First-principles data

[r2SCAN with HSE06 band edges] Ag2Mo2O7 (P-1), Nb on Mo's site, site 2i at 0.24 0.73 0.04: number of unpaired spins in charge state 0 = 1, number of unpaired spins in charge state -1 = 0.00
[HSE06] indium gallium zinc oxide (InGaZnO4) (P2/m), vacancy on the zinc sublattice complexed with a magnesium-for-zinc substitution, compositionally ordered alloy (remark: the host may rearrange around Mg_Zn–v_Zn(0)): metastable transition level ε(-/0) measured from the VBM = 1.23 eV, metastable transition level ε(-/0) measured down from the CBM = 1.75 eV